DFT results

| compound | case | method | remark | result |
|---|---|---|---|---|
| isolated Al⁰–Re⁰ atom pair | head-on impact, CM-frame energies, lowest electronic state obtained | scalar-relativistic Hartree-Fock | not checked against measurements | distance of closest approach (at 300 eV) 0.789 Å; distance of closest approach (at 1000 eV) 0.555 Å; distance of closest approach (at 3000 eV) 0.3861 Å |
| isolated F⁰–Ca⁰ atom pair | head-on impact, CM-frame energies, lowest electronic state obtained | scalar-relativistic CCSD(T) | not checked against measurements | distance of closest approach (at 1000 eV) 0.3719 Å; distance of closest approach (at 3000 eV) 0.2278 Å |
| isolated B⁰–Hf⁰ atom pair | head-on impact, CM-frame energies, lowest electronic state obtained | scalar-relativistic CCSD(T) | not checked against measurements; lacks spin-orbit coupling, which matters here | distance of closest approach (at 3 eV) 1.459 Å; distance of closest approach (at 30 eV) 1.052 Å; distance of closest approach (at 100 eV) 0.818 Å; distance of closest approach (at 300 eV) 0.609 Å |
| isolated Co⁰–Nb⁰ atom pair | head-on impact, CM-frame energies, lowest electronic state obtained | scalar-relativistic CCSD(T) | not checked against measurements; less sure, as one determinant describes the pair poorly | distance of closest approach (at 1 eV) 1.571 Å; distance of closest approach (at 3 eV) 1.516 Å; distance of closest approach (at 10 eV) 1.380 Å; distance of closest approach (at 30 eV) 1.215 Å |
| isolated Ne⁰–W⁰ atom pair | head-on impact, CM-frame energies, lowest electronic state obtained | scalar-relativistic PBE0 | not checked against measurements | distance of closest approach (at 1000 eV) 0.512 Å; distance of closest approach (at 3000 eV) 0.3505 Å |
| isolated Fe⁰–Tc⁰ atom pair | head-on impact, CM-frame energies, lowest electronic state obtained | scalar-relativistic Hartree-Fock | not checked against measurements | distance of closest approach (at 10 eV) 1.646 Å; distance of closest approach (at 30 eV) 1.285 Å; distance of closest approach (at 100 eV) 1.013 Å; distance of closest approach (at 300 eV) 0.800 Å; distance of closest approach (at 1000 eV) 0.599 Å; distance of closest approach (at 3000 eV) 0.4191 Å |
| isolated Tc⁰–I⁰ atom pair | head-on impact, CM-frame energies, lowest electronic state obtained | scalar-relativistic r2SCAN | not checked against measurements; r2SCAN's free Tc atom has a configuration that isn't the lowest in CCSD(T) | distance of closest approach (at 1 eV) 1.993 Å; distance of closest approach (at 3 eV) 1.911 Å; distance of closest approach (at 10 eV) 1.744 Å; distance of closest approach (at 30 eV) 1.524 Å; distance of closest approach (at 100 eV) 1.238 Å |
| an isolated pair of neutral Te and Lu atoms | lowest electronic state found, head-on collision, by centre-of-mass energy | scalar-relativistic Hartree-Fock | not checked against measurements | distance of closest approach (at 1000 eV) 0.738 Å; distance of closest approach (at 3000 eV) 0.544 Å |